First-principles data

When S2Y (C2/m) is calculated with DFT-PBEsol, the static dielectric constant is 12.0. When ordered MgSe0.4Te0.6 (I-4m2) (+0.8% uniaxial strain along [001]) is calculated with DFT-r2SCAN, the static dielectric constant is 7.2.